Simulation summary

Task: estimate the DFT (PBEsol) result for the Σ7 (321)[-111] symmetric tilt grain boundary in fcc Rh (remark: not checked against measurements).
Answer: work of separation, W_sep 4.34 J m⁻²

Q: What does DFT (PBEsol) give for the Σ13 (31-40)[0001] symmetric tilt grain boundary in hcp Re (remark: not checked against measurements; the cut leaves faces that lie above the crystal's plain ones)?
A: The work of separation, W_sep is 5.85 J m⁻².

Q: What does r2SCAN meta-GGA give for the Σ11 (113)[1-10] symmetric tilt grain boundary in diamond-cubic Ge (remark: not checked against measurements)?
A: The work of separation, W_sep is 2.06 J m⁻².

Q: What does r2SCAN meta-GGA give for the Σ67 (337)[1-10] symmetric tilt grain boundary in fcc Al (remark: not checked against measurements; a lower structure may exist; the work of separation may be too high; may depend on the cell's size)?
A: The work of separation, W_sep is 1.70 J m⁻².

Task: estimate the RPBE result for the C54 TiSi2(001) / 11.9 N atoms per nm² / C54 TiSi2(001) junction (listed from the bottom up, close-packed rows parallel, with a the shortest axis and c the longest) (remark: the same calculation in r2SCAN missed its lab check; an idealized interface; the parted faces rebuild).
Answer: W_sep,min 1.00 J m⁻²

Q: What does r2SCAN meta-GGA give for [1-210]-tilt (20-21) symmetric grain boundary in hexagonal close-packed titanium (remark: not checked against measurements; r2SCAN puts another bulk phase lower)?
A: The work of separation, W_sep is 3.65 J m⁻².

Q: What does r2SCAN meta-GGA give for the Σ15 (5-12)[11-2] symmetric tilt grain boundary in bcc Nb (remark: not checked against measurements)?
A: The work of separation, W_sep is 3.77 J m⁻².

Task: estimate the DFT (PBEsol) result for the Σ9 (7 7 10)/(-1 -1 14)[1-10] asymmetric tilt grain boundary in bcc Ta (remark: not checked against measurements; the work of separation may be too high; may not be converged; may depend on the cell's size).
Answer: work of separation, W_sep 4.57 J m⁻²

Task: estimate the DFT (PBEsol) result for a junction of two bcc Mo(110) electrodes separated by N at 12.5 atoms per nm² (listed from the bottom up, close-packed rows parallel) (remark: the same calculation in r2SCAN missed its lab check; an idealized interface).
Answer: W_sep,min 3.61 J m⁻²

Q: What does RPBE give for the Σ39 (752)[-111] symmetric tilt grain boundary in CsCl-type NiAl (remark: not checked against measurements; the cut leaves faces that lie above the crystal's plain ones)?
A: The work of separation, W_sep is 2.41 J m⁻².

Q: What does RPBE give for the symmetric Σ21 (4-21) [11-2] tilt boundary in FCC Ir (remark: not checked against measurements)?
A: The work of separation, W_sep is 3.78 J m⁻².

Task: estimate the r2SCAN meta-GGA result for a symmetrical Σ83 tilt boundary in f.c.c. copper with boundary plane (735) and misorientation axis [11-2] (remark: not checked against measurements).
Answer: work of separation, W_sep 2.69 J m⁻²

Task: estimate the DFT (PBEsol) result for the Σ3 (771)/(113)[1-10] asymmetric tilt grain boundary in fcc Au (remark: not checked against measurements).
Answer: work of separation, W_sep 2.11 J m⁻²

Q: What does RPBE give for the Σ17 (223)[1-10] symmetric tilt grain boundary in fcc Ag (remark: not checked against measurements; a lower structure may exist)?
A: The work of separation, W_sep is 0.91 J m⁻².

Q: What does HSE06 hybrid DFT give for the (001) twin boundary in monoclinic ZrO2 (remark: not checked against measurements; may depend on the cell's size)?
A: The work of separation, W_sep is 2.52 J m⁻².

Task: estimate the RPBE result for WSi2 (C11b), (1 1 10)[1-10] symmetric tilt grain boundary (remark: not checked against measurements).
Answer: work of separation, W_sep 2.66 J m⁻²